DFT results

We ran DFT-r2SCAN on a (100) film of TiPt8 (about 8 Å thick, with Pd for the outermost Pt) and found that its density of states N(E) averaged over approximately E<sub>F</sub> ± 0.2 eV is 0.987 states/eV per atom.
We ran DFT-HSE06 on substitutional Cd on the Ag site (CdAg) in Ba<sub>2</sub>AgZn<sub>4</sub>Al<sub>3</sub> in P-4m2 (1 in 4) and found that its density of states N(E) averaged over approximately E<sub>F</sub> ± 0.4 eV is 0.448 states/eV per atom.
When Co<sub>2</sub>Cu<sub>2</sub>Al (10-11) in R-3m (8.8 Å film) is calculated with DFT-r2SCAN (remark: doubtful), the surface energy is 1.2 J m⁻².
When substitutional Mo on the Ti site (MoTi) in TiTa<sub>5</sub> in P2<sub>1</sub>/m (1 in 4) is calculated with HSEsol, the density of states N(E) averaged over approximately E<sub>F</sub> ± 0.4 eV is 1.076 states/eV per atom.
When the (100) surface of Hg2ZnSTe2 in I-4m2 (8.7 Å film) is calculated with DFT-PBEsol, the surface energy is 0.2 J m⁻².
We ran SG4 on the (10-10) surface of TiCu3Al2 in P63/mmc (7.1 Å film) and found that its calculated band-gap energy is 0.0 eV.
When substitutional Ir on the Rh site (IrRh) (site 1 of 2) in Rh<sub>2</sub>CoAl<sub>4</sub> in P4/mmm (1 in 8) is calculated with DFT-HSE06, the ΔE<sub>sub</sub> is 0.1 eV.
When Pd<sub>6</sub>Zn<sub>2</sub>B in Fm-3m is calculated with PET-MAD-S 1.6 (machine-learned potential), the G<sub>VRH</sub> is 57.87 GPa, the aggregate Young's modulus Y (VRH) is 153.7 GPa, the stiffness matrix element C11 is 216.1 GPa, the stiffness matrix element C12 is 115.8 GPa, the stiffness matrix element C44 is 63.67 GPa and the Poisson's ratio (Hill) is 0.328.
We ran DFT-r2SCAN on Ag<sub>3</sub>Rh<sub>3</sub>Co<sub>6</sub>Al<sub>4</sub> in Cm and found that its density of states N(E) averaged over approximately E<sub>F</sub> ± 0.4 eV is 0.539 states/eV per atom, its spin polarisation of the electronic states near the Fermi level is -44.44 % and its maximum site-projected spin moment is 2.047 μ_B.
When a neutral La vacancy defect (VLa) in La<sub>3</sub>MoO<sub>6</sub> in R-3 (40-atom cell) is calculated with DFT-PBEsol (remark: not the ground state), the calculated highest occupied to lowest unoccupied eigenvalue gap is 0.057 eV.
We ran HSE06+D3(BJ) on In2CdGa5Se6S2 in R3m (close pair) (remark: doubtful: it includes the strain energy of another functional's geometry) and found that its pair interaction energy (negative = attractive) is -1.097 eV.
We ran DFT-r2SCAN on a neutral Al vacancy (14-fold site) in ScMn4Al8 in I4/mmm (26-atom cell) and found that its density of states N(E) averaged over approximately E<sub>F</sub> ± 0.4 eV is 0.552 states/eV per atom, its spin polarisation of the electronic states near the Fermi level is -29.11 %, its total magnetization of the cell is 19.29 μ_B and its maximum site-projected spin moment is 2.755 μ_B.
When InGaSe<sub>2</sub> in Pmm2 is calculated with rVV10 (remark: without LO-TO splitting), the highest optical phonon frequency at Γ is 265 cm^-1.
When TlHClBr in Cm is calculated with HISS (remark: doubtful), the m<sub>h</sub>* (harmonic average over directions) is 2.609 m0.
When WCo3Al2 in P4/mmm is calculated with optPBE-vdW, the density of states N(E) averaged over approximately E<sub>F</sub> ± 0.2 eV is 0.460 states/eV per atom.
We ran SCAN+rVV10 on LaCoPdSb2 in P4/nmm and found that its density of states N(E) averaged over approximately E<sub>F</sub> ± 0.2 eV is 0.419 states/eV per atom.
We ran mTASK on substitutional Cd on the Zr site (CdZr) in tetragonal zirconium(IV) oxide (1 in 16) and found that its total magnetization of the cell is 2 μ_B and its maximum site-projected spin moment is 0.250 μ_B.
We ran PET-MAD-S 1.6 (machine-learned potential) on a neutral W vacancy defect (Va<sub>W</sub>) (15-fold site) in V<sub>9</sub>W<sub>4</sub> in R-3m (52-atom cell, V-rich) and found that its defect formation energy is 4.7 eV.
When substitutional Hg on the Al site (HgAl) (site 1 of 2) in GaAl<sub>3</sub>P<sub>4</sub> in Pmm2 (1 in 12) is calculated with vdW-DF3-opt2, the calculated largest eigenvalue gap in the neighborhood of the Fermi level is 1.466 eV and the calculated highest occupied to lowest unoccupied eigenvalue gap is 0.000 eV.
We ran optB88-vdW on the (001) surface of HfZrGa2 in I-4m2 (10.1 Å film) (remark: doubtful: it includes the strain energy of another functional's geometry) and found that its surface energy is 1.7 J m⁻².
We ran DFT-HSE06 on Hf<sub>4</sub>TaNb<sub>3</sub>N<sub>4</sub> in I4mm and found that its calculated band-gap energy is 0.0 eV.
We ran GAM on the (101) surface of CuGaAl in P4/nmm (9.9 Å film) and found that its density of states N(E) averaged over approximately E<sub>F</sub> ± 0.2 eV is 0.452 states/eV per atom.
When Ti<sub>3</sub>MoCo<sub>2</sub>Si<sub>3</sub> (010) in Amm2 (21.5 Å film) is calculated with DFT-HSE06, the density of states N(E) averaged over approximately E<sub>F</sub> ± 0.2 eV is 0.395 states/eV per atom.
When substitutional Zr on the Sc site (ZrSc) in ScNi<sub>2</sub>P<sub>2</sub> in P-3m1 (1 in 6) is calculated with AM05 (remark: doubtful: it includes the strain energy of another functional's geometry), the ΔE<sub>sub</sub> is -0.2 eV.